MgSc2HfN4 (P2/m) by r²SCAN + SOC => magnitude of the valence-band spin splitting 0.00 meV, linear-in-k valence-band spin-splitting parameter 0.00 eV Å, conduction band spin-splitting energy 0.00 meV, conduction-band spin-splitting constant α 0.00 eV Å
barium tetrahydroaluminate (BaAl2H8) (R-3m) by r²SCAN + SOC => magnitude of the valence-band spin splitting 0.00 meV, linear-in-k valence-band spin-splitting parameter 0.00 eV Å, conduction band spin-splitting energy 0.00 meV, conduction-band spin-splitting constant α 0.00 eV Å
GeNF (Cmc21) by r²SCAN + SOC => magnitude of the valence-band spin splitting 0.00 meV, conduction band spin-splitting energy 0.00 meV
K2IBr (R-3m) by r²SCAN + SOC => magnitude of the valence-band spin splitting 0.00 meV, linear-in-k valence-band spin-splitting parameter 0.00 eV Å, conduction band spin-splitting energy 0.00 meV, conduction-band spin-splitting constant α 0.00 eV Å
C4H4ClN3 (P21/c) by r²SCAN + SOC => magnitude of the valence-band spin splitting 0.00 meV, linear-in-k valence-band spin-splitting parameter 0.00 eV Å, conduction band spin-splitting energy 0.00 meV, conduction-band spin-splitting constant α 0.00 eV Å
Ba4PtO6 (R-3c) by r²SCAN + SOC => magnitude of the valence-band spin splitting 0.00 meV, linear-in-k valence-band spin-splitting parameter 0.00 eV Å, conduction band spin-splitting energy 0.00 meV, conduction-band spin-splitting constant α 0.00 eV Å
CeThO4 (P4/mmm) by r²SCAN + SOC => magnitude of the valence-band spin splitting 0.00 meV, linear-in-k valence-band spin-splitting parameter 0.00 eV Å, conduction band spin-splitting energy 0.00 meV, conduction-band spin-splitting constant α 0.00 eV Å
K3CuTe2 (R-3c) by r²SCAN + SOC => magnitude of the valence-band spin splitting 0.00 meV, linear-in-k valence-band spin-splitting parameter 0.00 eV Å, conduction band spin-splitting energy 0.00 meV, conduction-band spin-splitting constant α 0.00 eV Å
γ-cadmium(II) hydroxide by r²SCAN + SOC => magnitude of the valence-band spin splitting 11 meV, linear-in-k valence-band spin-splitting parameter 0.11 eV Å, conduction band spin-splitting energy 0.00 meV
TiSe3 (P21/m) by r²SCAN + SOC => magnitude of the valence-band spin splitting 0.00 meV, linear-in-k valence-band spin-splitting parameter 0.00 eV Å, conduction band spin-splitting energy 0.00 meV, conduction-band spin-splitting constant α 0.00 eV Å
Ca3MgBr2Cl6 (C2/m) by r²SCAN + SOC => magnitude of the valence-band spin splitting 0.00 meV, linear-in-k valence-band spin-splitting parameter 0.00 eV Å, conduction band spin-splitting energy 0.00 meV, conduction-band spin-splitting constant α 0.00 eV Å
C12H22Se2Si2 (P-1) by r²SCAN + SOC => magnitude of the valence-band spin splitting 0.00 meV, linear-in-k valence-band spin-splitting parameter 0.00 eV Å, conduction band spin-splitting energy 0.00 meV, conduction-band spin-splitting constant α 0.00 eV Å
Rb2CdZnCl6 (R-3) by r²SCAN + SOC => magnitude of the valence-band spin splitting 0.00 meV, linear-in-k valence-band spin-splitting parameter 0.00 eV Å, conduction band spin-splitting energy 0.00 meV, conduction-band spin-splitting constant α 0.00 eV Å
Ra3Hf2O7 (I4/mmm) by r²SCAN + SOC => magnitude of the valence-band spin splitting 0.00 meV, linear-in-k valence-band spin-splitting parameter 0.00 eV Å, spin-orbit split-off energy of the conduction band 0.12 eV, conduction band spin-splitting energy 0.00 meV, conduction-band spin-splitting constant α 0.00 eV Å
ThSn2O6 (C2/m) by r²SCAN + SOC => magnitude of the valence-band spin splitting 0.00 meV, linear-in-k valence-band spin-splitting parameter 0.00 eV Å, conduction band spin-splitting energy 0.00 meV, conduction-band spin-splitting constant α 0.00 eV Å
SrTi2F10 (C2/c) by r²SCAN + SOC => magnitude of the valence-band spin splitting 0.00 meV, linear-in-k valence-band spin-splitting parameter 0.00 eV Å, conduction band spin-splitting energy 0.00 meV, conduction-band spin-splitting constant α 0.00 eV Å
CaPtH6 (R-3m) by r²SCAN + SOC => magnitude of the valence-band spin splitting 0.00 meV, linear-in-k valence-band spin-splitting parameter 0.00 eV Å, conduction band spin-splitting energy 0.00 meV, conduction-band spin-splitting constant α 0.00 eV Å
Ge2SiS4 (P21/c) by r²SCAN + SOC => magnitude of the valence-band spin splitting 0.00 meV, linear-in-k valence-band spin-splitting parameter 0.00 eV Å, conduction band spin-splitting energy 0.00 meV, conduction-band spin-splitting constant α 0.00 eV Å
NH4B5O6(OH)4·2H2O (Aea2) by r²SCAN + SOC => magnitude of the valence-band spin splitting 0.00 meV, conduction band spin-splitting energy 0.00 meV
ThMgAsN (R-3m) by r²SCAN + SOC => magnitude of the valence-band spin splitting 0.00 meV, linear-in-k valence-band spin-splitting parameter 0.00 eV Å, conduction band spin-splitting energy 0.00 meV, conduction-band spin-splitting constant α 0.00 eV Å
ordered Hg0.5Zn0.5Te (R3m) by r²SCAN + SOC => magnitude of the valence-band spin splitting 0.00 meV, linear-in-k valence-band spin-splitting parameter 0.09 eV Å, conduction band spin-splitting energy 0.00 meV, conduction-band spin-splitting constant α 0.36 eV Å
LiAgYCl5 (C2/c) by r²SCAN + SOC => magnitude of the valence-band spin splitting 0.00 meV, linear-in-k valence-band spin-splitting parameter 0.00 eV Å, conduction band spin-splitting energy 0.00 meV, conduction-band spin-splitting constant α 0.00 eV Å
RbY2AgSe4 (Cmcm) by r²SCAN + SOC => magnitude of the valence-band spin splitting 0.00 meV, linear-in-k valence-band spin-splitting parameter 0.00 eV Å, conduction band spin-splitting energy 0.00 meV, conduction-band spin-splitting constant α 0.00 eV Å
Ba4N2HI (R-3m) by r²SCAN + SOC => magnitude of the valence-band spin splitting 0.00 meV, linear-in-k valence-band spin-splitting parameter 0.00 eV Å, conduction band spin-splitting energy 0.00 meV, conduction-band spin-splitting constant α 0.00 eV Å
C10H9ClN4S (P-1) by r²SCAN + SOC => magnitude of the valence-band spin splitting 0.00 meV, linear-in-k valence-band spin-splitting parameter 0.00 eV Å, conduction band spin-splitting energy 0.00 meV, conduction-band spin-splitting constant α 0.00 eV Å
LiBr·H2O (Cmcm) by r²SCAN + SOC => magnitude of the valence-band spin splitting 0.00 meV, linear-in-k valence-band spin-splitting parameter 0.00 eV Å, conduction band spin-splitting energy 0.00 meV, conduction-band spin-splitting constant α 0.00 eV Å
C12H16K2MgN12O16 (C2/m) by r²SCAN + SOC => magnitude of the valence-band spin splitting 0.00 meV, linear-in-k valence-band spin-splitting parameter 0.00 eV Å, conduction band spin-splitting energy 0.00 meV, conduction-band spin-splitting constant α 0.00 eV Å
KMoO2(AsO4) (Pnma) by r²SCAN + SOC => magnitude of the valence-band spin splitting 0.00 meV, linear-in-k valence-band spin-splitting parameter 0.00 eV Å, conduction band spin-splitting energy 0.00 meV, conduction-band spin-splitting constant α 0.00 eV Å
KNaYCl5 (C2/c) by r²SCAN + SOC => magnitude of the valence-band spin splitting 0.00 meV, linear-in-k valence-band spin-splitting parameter 0.00 eV Å, conduction band spin-splitting energy 0.00 meV, conduction-band spin-splitting constant α 0.00 eV Å
YAg2ScSe4 (P2/m) by r²SCAN + SOC => magnitude of the valence-band spin splitting 0.00 meV, linear-in-k valence-band spin-splitting parameter 0.00 eV Å, conduction band spin-splitting energy 0.00 meV, conduction-band spin-splitting constant α 0.00 eV Å
Cs4PtS (P4/mmm) by r²SCAN + SOC => magnitude of the valence-band spin splitting 0.00 meV, linear-in-k valence-band spin-splitting parameter 0.00 eV Å, conduction band spin-splitting energy 0.00 meV, conduction-band spin-splitting constant α 0.00 eV Å
BaYAuSe2S (Cmcm) by r²SCAN + SOC => magnitude of the valence-band spin splitting 0.00 meV, linear-in-k valence-band spin-splitting parameter 0.00 eV Å, conduction band spin-splitting energy 0.00 meV, conduction-band spin-splitting constant α 0.00 eV Å